Simulation summary

## ZnAlGe2Te5 (P3m1)
r2SCAN+rVV10 results
density ρ: 5.53 g/cm3
energy relative to competing phases: 91 meV atom⁻¹
cohesive energy (E_coh): 3.09 eV/atom
electronic density of states at the Fermi level N(E_F): 0.64 per eV per atom

## Sr2BeSbAs (I4122)
r2SCAN+rVV10 results
total magnetic moment per atom: 0.00 Bohr magnetons per atom

## ScInI₆ (R3)
r²SCAN results
cell volume per atom: 41.6 Å³/atom

## NdSc(BO₃)₂ (R-3)
r²SCAN results
cell volume per atom: 11.5 Å³/atom